Crystal & System & Method & Remark & lg of the rate of uptake on Si$_3$N$_4$ divided by the rate of uptake on SiO$_2$, T = 150 °C & lg of the rate of uptake on Si$_3$N$_4$ divided by the rate of uptake on SiO$_2$, T = 250 °C & lg of the rate of uptake on Si$_3$N$_4$ divided by the rate of uptake on SiO$_2$, T = 350 °C \\
\hline
amorphous Si3N4 with 4.3 NH2 and 4.3 NH per nm² versus amorphous SiO2 with 4.1 OH per nm² & initial uptake of (cyclopentadienyl)trimethoxohafnium with no inhibitor, precursor at 10 Pa & transition-state theory on ωB97M-V//r²SCAN+rVV10 (no better than guessing on published processes) & r2SCAN+rVV10 missed its lab check on sticking probabilities; first steps on ideal surfaces, not a film's selectivity; one patch of a glass that a learned potential made; the slab has a lower form; this approach missed its lab check on selectivity & -2.5 & -3.6 & -3.6 \\